pristine TiN(100) compared to amorphous Si$_{3}$N$_{4}$ bearing NH$_{2}$ (4.3 nm⁻²) and NH (4.3 nm⁻²), initial uptake of (2,4-dimethylpentadienyl)(ethylcyclopentadienyl)ruthenium after the inhibitor aniline (100 Pa; a layer with a one-molecule gap in each cell wherever it stays), precursor at 10 Pa by transition-state theory on optB88-vdW//r²SCAN+rVV10 (no better than guessing on published processes) (remark: r2SCAN+rVV10 missed its lab check on sticking probabilities; first steps on ideal surfaces, not a film's selectivity; one patch of a glass that a learned potential made; the limits are for a further step that takes 1 s or no time; the slab has a lower form; this approach missed its lab check on selectivity; uptake on Si3N4 may be too low; uptake on TiN(100) is rough) => lower limit of log10 of the uptake rate on TiN(100) over that on Si3N4 (150 °C) -38.7, upper limit of log10 of the uptake rate on TiN(100) over that on Si3N4 (150 °C) -30.7